Calculated properties

* BiIn2IrO8 (space group No. 65): DFT (r2SCAN) volume 13 Å3/atom
* Mg4Cu3 (space group P6/mmm): DFT (r2SCAN) real dielectric function ε_1(633 nm) -28, imaginary permittivity ε″ at 633 nm 12
* HfTiPd4Zn2 (space group No. 123): DFT (r2SCAN) Fermi-level density of states 0.59 per eV per atom
* RuAsTe (space group No. 14): hybrid DFT (HSE06) theoretical E_gap 0.7 eV
* C4H13NO6P2Zn (space group No. 2): r2SCAN+rVV10 hole DOS effective mass 7.4 mₑ, hole effective density of states (Nv) at 300 K 5.1e+20 cm^-3, energy separation between the two highest valence bands 0.20 eV
* SrYMg2Au4 (space group No. 166): DFT (r2SCAN) bulk modulus 61 GPa
* YPd4Sn (space group No. 55): DFT (r2SCAN) colour parameter L* 78, a* value 2, b* value 4, colour coordinate C* (CIELAB) 4
* Y2MgCo (space group No. 123): DFT (r2SCAN) average Bader volume per Y atom 19.5 Å^3, average Bader volume per Mg atom 29.4 Å^3, average Bader volume per Co atom 27.6 Å^3